1. trigonal tellurium [P3221], Sb on a lattice site, substitution level 1/27: PBE+D3 computed electronic gap between occupied and empty levels 0.000 eV
2. trigonal K2NaCl3 [P-3m1], -1.2% in-plane biaxial strain, (0001)-oriented (pseudocubic {111}): PBE+D3(BJ) computed largest energy gap near the Fermi level 5.015 eV, computed electronic gap between occupied and empty levels 5.015 eV
3. hexagonal close-packed zinc(10-10) surface, 13.6 Å slab: DFT-PBEsol surface energy 0.9 J m⁻² [measured: Zn (P63/mmc): mean surface energy = 0.83 J/m² (solid at melting point)]
4. monoclinic Cd2BiSbGa2S8 [C2]: DFT-PBE atomic volume 27 Å³ per atom